{"formula": "Al(C2H5)3* + RuCl2(CO)3* → Al(C2H5)3Cl* + RuCl(CO)3* step on the (110) surface of RuAl with mixed Al/Ru termination", "xc": "optB88-vdW//rev-vdW-DF2", "remark": "the same calculation in rev-vdW-DF2 missed its lab check; the barrier may be too low, as DFT didn't follow the whole path", "E_act vs. separately adsorbed reactants [eV]": 0.93}
{"formula": "elementary step NH3* + Br* → NH2* + HBr* on W(110)", "xc": "optB88-vdW//rev-vdW-DF2", "remark": "the same calculation in rev-vdW-DF2 missed its lab check; a lower path, on which other bonds change too, may exist", "E_act vs. separately adsorbed reactants [eV]": 1.87}
{"formula": "reaction Ir(MeCp)(chd)* + O* → Ir(cyclo[CH2CHCHCHCHCH])(MeCp)* + OH* on Ir(100)", "case": "chd: 1,3-cyclohexadiene", "xc": "r2SCAN+rVV10//rev-vdW-DF2", "remark": "the same calculation in rev-vdW-DF2 missed its lab check; an adsorbate's ring lies on the surface, and has nearly left its metal; DFT didn't follow the whole path", "E_act vs. separately adsorbed reactants [eV]": 0.57}
{"formula": "surface reaction ZrF4* + SiH3* → ZrF3* + SiH3F* on the Si-terminated ZrSi2(021) surface (axes c < a < b)", "xc": "RPBE//rev-vdW-DF2", "remark": "the saddle is only one stage's, and another may be higher; DFT didn't follow the whole path", "E_act vs. separately adsorbed reactants [eV]": 1.28}
{"formula": "Pt(1,5-cyclooctadiene)* + O* → Pt* + cyclo[CH(O)CH2CH2CHCHCH2CH2CH]* on the Pt(111) surface", "case": "cod: 1,5-cyclooctadiene", "xc": "optB88-vdW//rev-vdW-DF2", "remark": "the same calculation in rev-vdW-DF2 missed its lab check; the saddle is only one stage's, and another may be higher; DFT didn't follow the whole path", "E_act vs. separately adsorbed reactants [eV]": 2.54}
{"formula": "surface step NbCl5* + Si* → NbCl4* + SiCl* on the Si-terminated NbSi2(10-12) surface carrying 13.7 preadsorbed Si per nm²", "case": "1.53 nm² surface supercell", "xc": "rev-vdW-DF2", "remark": "this method missed its lab check on clean surfaces' barriers; a ligand has nearly left the adsorbed molecule; the surface itself rearranges; the layer has a lower arrangement that the search missed", "E_act vs. separately adsorbed reactants [eV]": 0.69}
{"formula": "reaction ZrCpCl3* + H* → ZrCpCl2* + HCl* on Al-terminated D023-ZrAl3(110)", "xc": "RPBE//rev-vdW-DF2", "remark": "the path's real top is probably higher; only an estimate, as no saddle converged", "E_act vs. separately adsorbed reactants [eV]": 1.27}
{"formula": "the reaction MoF5* + Si* → MoF4* + SiF* on Si-terminated Mo3Si(110) precovered with 8.9 Si per nm²", "case": "1.35 nm² cell", "xc": "RPBE//rev-vdW-DF2", "remark": "only an estimate, as no saddle converged", "E_act vs. separately adsorbed reactants [eV]": 0.19}
{"formula": "reaction NiCl2* + Al* → AlCl* + NiCl* on Al-terminated NiAl(100)", "xc": "r2SCAN+rVV10//rev-vdW-DF2", "remark": "the same calculation in rev-vdW-DF2 missed its lab check; the saddle is only one stage's, and another may be higher; DFT didn't follow the whole path", "E_act vs. separately adsorbed reactants [eV]": 0.76}
{"formula": "reaction Ru(CO)4* + O* → Ru(CO)3* + CO2* on Ru(0001) precovered with 5.0 O per nm²", "case": "1.59 nm² surface supercell", "xc": "rev-vdW-DF2", "remark": "this method missed its lab check on clean surfaces' barriers; a ligand is bound by another atom than usual; the barrier may be too low, as DFT didn't follow the whole path; DFT didn't follow the whole path", "E_act vs. separately adsorbed reactants [eV]": 1.71}
{"formula": "surface step AlCl3* + CuCl* → AlCl4* + Cu* on the Al/Cu-terminated (101) surface of θ-CuAl2", "xc": "r2SCAN+rVV10//rev-vdW-DF2", "remark": "the same calculation in rev-vdW-DF2 missed its lab check", "E_act vs. separately adsorbed reactants [eV]": 0.70}
{"formula": "the reaction cyclo[C(CHCH3)CHCHCHCH]* + O* → cyclo[C(CHCH2)CHCHCHCH]* + OH* on Rh(100)", "xc": "optB88-vdW//rev-vdW-DF2", "remark": "the same calculation in rev-vdW-DF2 missed its lab check; a lower path, on which other bonds change too, may exist", "E_act vs. separately adsorbed reactants [eV]": 1.00}
{"formula": "step MoCl4* + H* → MoCl3* + HCl* on Mo5Si3(110) with Si termination", "xc": "optB88-vdW//rev-vdW-DF2", "remark": "the same calculation in rev-vdW-DF2 missed its lab check; a bond is so stretched that an adsorbate may be little more than its pieces; the barrier may be far too high, as the path may not begin at the reactant's lowest pose; the path may not begin at the reactant's pose; only an estimate, as no saddle converged; further bonds break past the saddle", "E_act vs. separately adsorbed reactants [eV]": 2.01}
{"formula": "Ta(CH3O)2(NH2)* + H* → Ta(CH3O)(NH2)* + CH3OH* on the N-terminated ε-TaN(10-11) surface", "xc": "rev-vdW-DF2", "remark": "this method missed its lab check; probably too high; only an estimate, as no saddle converged", "E_act vs. separately adsorbed reactants [eV]": 1.60}
{"formula": "the reaction TiBr4* + H* → TiBr3* + HBr* on Si-terminated C54-TiSi2(111) precovered with 17.6 H per nm²", "case": "1.36 nm² cell", "xc": "RPBE//rev-vdW-DF2", "remark": "the surface itself rearranges; an adsorbed state may be short-lived; the layer has a lower arrangement that the search missed; the barrier may be too high, as the path starts above the reactants' lowest state; the layer rearranges into a higher form than its reference, and a lower one may exist; the search may have missed a lower arrangement of the layer; may include a further rebuilding of the surface; the path's real top is probably higher; only an estimate, as no saddle converged", "E_act vs. separately adsorbed reactants [eV]": 2.68}
{"formula": "the reaction Si2H6* + Cl* → SiH3SiH2* + HCl* on Si-terminated IrSi(011) (axes b < a < c) precovered with 8.9 Cl per nm²", "case": "1.57 nm² cell", "xc": "rev-vdW-DF2", "remark": "this method missed its lab check on clean surfaces' barriers", "E_act vs. separately adsorbed reactants [eV]": 1.38, "E_a,rev (from separately adsorbed products) [eV]": 2.21}
{"formula": "reaction Si3H8* + F* → SiH3SiH2SiH2* + HF* on Ru/Si-terminated CsCl-type RuSi(110) precovered with 12.3 F per nm²", "case": "0.97 nm² surface supercell", "xc": "optB88-vdW//rev-vdW-DF2", "remark": "the same calculation in rev-vdW-DF2 missed its lab check on clean surfaces' barriers; the surface itself rearranges; the layer rearranges into a lower form than its reference; an adsorbed state may be short-lived; it may split as it lands; the layer has a lower arrangement that the search missed; the barrier may be too high, as the path starts above the reactants' lowest state; may include a further rebuilding of the surface", "E_act vs. separately adsorbed reactants [eV]": 2.47}
{"formula": "the reaction Hf(N(CH3)2)2* + H* → Hf(N(CH3)2)* + HN(CH3)2* on Hf/N-terminated HfN(100)", "xc": "r2SCAN+rVV10//rev-vdW-DF2", "remark": "the same calculation in rev-vdW-DF2 missed its lab check; the saddle is only one stage's, and another may be higher; a much lower path may exist; DFT didn't follow the whole path", "E_act vs. separately adsorbed reactants [eV]": 2.80}
{"formula": "reaction Si2H6* + Cl* → SiH3SiH2* + HCl* on Si-terminated tetragonal MoSi2(112) precovered with 8.1 Cl per nm²", "case": "1.24 nm² surface supercell", "xc": "RPBE//rev-vdW-DF2", "remark": "the surface itself rearranges; the layer has a lower arrangement that the search missed; the barrier may be too high, as the path starts above the reactants' lowest state; the layer rearranges into a higher form than its reference, and a lower one may exist; may include a further rebuilding of the surface", "E_act vs. separately adsorbed reactants [eV]": 2.37}
{"formula": "NH2* + O* → NH* + OH* on Ti5Si3(0001) (Si/Ti termination)", "xc": "optB88-vdW//rev-vdW-DF2", "remark": "the same calculation in rev-vdW-DF2 missed its lab check; the program warned about an electronic state; an adsorbed atom has sunk below the surface; a much lower path may exist", "E_act vs. separately adsorbed reactants [eV]": 2.66}
{"formula": "reaction Hf(MeCp)2* + H* → Hf(MeCp)* + MeCpH* on Si-terminated HfSi(210) (axes b < c < a)", "case": "MeCpH: 1-methylcyclopentadiene", "xc": "RPBE//rev-vdW-DF2", "remark": "a lower minimum lies just before the saddle; only an estimate, as no saddle converged", "E_act vs. separately adsorbed reactants [eV]": 0.27}
{"formula": "the reaction H2O* + O* → 2 OH* on Al/Cu-terminated η2-CuAl(001) (axes b < c < a)", "xc": "r2SCAN+rVV10//rev-vdW-DF2", "remark": "the same calculation in rev-vdW-DF2 missed its lab check", "E_act vs. separately adsorbed reactants [eV]": 0.19}
{"formula": "reaction Co(tmeda)Cl2* + H* → Co(tmeda)Cl* + HCl* on Co/Si-terminated CoSi2(110)", "case": "tmeda: tetramethylethylenediamine", "xc": "r2SCAN+rVV10//rev-vdW-DF2", "remark": "the same calculation in rev-vdW-DF2 missed its lab check; the path's real top is probably higher; probably too high; only an estimate, as no saddle converged", "E_act vs. separately adsorbed reactants [eV]": 0.78}
{"formula": "the reaction WOF4* + Si* → WOF3* + SiF* on Si-terminated tetragonal WSi2(112) precovered with 14.5 Si per nm²", "case": "1.24 nm² cell", "xc": "RPBE//rev-vdW-DF2", "remark": "an adsorbed state may be short-lived; the surface itself rearranges; the layer rearranges into a higher form than its reference, and a lower one may exist; the search may have missed a lower arrangement of the layer", "E_act vs. separately adsorbed reactants [eV]": 0.95}